{"formula": "Ba₂LuTaO₆ (barium lutetium tantalate)", "sg": "Fm3̄m", "xc": "HSE06", "V/N [Å³ per atom]": 14.7}
{"formula": "Tl₃BiSe₄", "sg": "I4/mmm", "xc": "PBEsol", "V/N [Å³ per atom]": 27.2}
{"formula": "ordered Cd₀.₈Hg₀.₂Se", "sg": "R3m", "case": "8 GPa", "xc": "MACE-MPA-0+D3(BJ) (machine-learned potential)", "V/N [Å³ per atom]": 25.5}
{"formula": "PdAu₂In", "sg": "F4̄3m", "xc": "r²SCAN", "V/N [Å³ per atom]": 17.5}
{"formula": "Cd₂HfSnO₆", "sg": "R3", "xc": "MACE-MPA-0 (machine-learned potential)", "V/N [Å³ per atom]": 12.9}
{"formula": "AgLiHgSiSe₄", "sg": "I4̄", "xc": "PBEsol", "V/N [Å³ per atom]": 24.3}
{"formula": "ordered Ge₀.₈Sn₀.₂Se₀.₆Te₀.₄", "sg": "R3m", "xc": "PBEsol", "V/N [Å³ per atom]": 24.4}
{"formula": "SnTiS2Se2", "sg": "P3m1", "case": "at 6 GPa", "xc": "r2SCAN+rVV10", "V/N [Å³ per atom]": 20.3}
{"formula": "Sn₃Pb₃S₂Se₄", "sg": "C2", "case": "(010)-plane biaxial strain: -1%", "xc": "PBEsol", "V/N [Å³ per atom]": 26.1}
{"formula": "SnGeSi8C2", "sg": "Cm", "xc": "HSE12s", "V/N [Å³ per atom]": 17.8}
{"formula": "VAu", "sg": "Pmma", "xc": "vdW-DF", "V/N [Å³ per atom]": 16.3}
{"formula": "antifluorite dicalcium stannide", "xc": "r²SCAN", "V/N [Å³ per atom]": 35.9}